Simulation summary

Formula	Case	Functional	Remark	Result
gallium zinc oxide (amorphous, 5 Ga per 1 Zn)	Ga atom (bonded to 4 O; 2.98 Å from the defect) at interstitial H (charge -1; as H on metal; nearest metals Zn at 1.6 Å, Ga at 1.7 Å, Ga at 3.0 Å, Ga at 3.1 Å and Ga at 3.6 Å)	HSE06 on r2SCAN geometries	such values missed their lab check; a learned potential made the glass; usually not the lowest form at this charge; the sign means little, as η is near 1	gallium-71 quadrupolar coupling C_Q -19.8 MHz
indium gallium oxide (amorphous, 1 In per 5 Ga)	Ga atom (bonded to 4 O; 2.70 Å from the defect) at an O vacancy (charge +2; the missing O was bonded to 4 Ga; nearest metals Ga at 2.1 Å, Ga at 2.3 Å, Ga at 2.4 Å, Ga at 2.7 Å and Ga at 3.1 Å)	DFT (r2SCAN)	such values missed their lab check; a learned potential made the glass; includes a lasting rearrangement of the glass	gallium-71 quadrupolar coupling C_Q -15.0 MHz; asymmetry η<sub>Q</sub> of the quadrupole coupling tensor 0.83
amorphous oxide with a metal composition of In:Ga:Zn = 1:4:1	Ga atom (bonded to 5 O; to 6 O without the defect; 2.46 Å from the defect) at an O vacancy holding one H (charge +1; as H on metal; the missing O was bonded to 1 In, 1 Ga and 2 Zn; nearest metals Zn at 1.9 Å, Zn at 1.9 Å, In at 2.2 Å, Ga at 2.5 Å and Ga at 3.6 Å)	LAK on r2SCAN geometries	such values missed their lab check; a learned potential made the glass; the sign means little, as η is near 1	gallium-71 quadrupolar coupling C_Q -18.0 MHz
amorphous Ga2O3	Ga atom (bonded to 6 O; 3.70 Å from the defect) at interstitial H (charge -1; as H on metal; nearest metals Ga at 1.6 Å, Ga at 2.8 Å, Ga at 2.9 Å, Ga at 3.0 Å and Ga at 3.2 Å)	LAK on r2SCAN geometries	such values missed their lab check; a learned potential made the glass; usually not the lowest form at this charge	gallium-71 quadrupolar coupling C_Q -19.8 MHz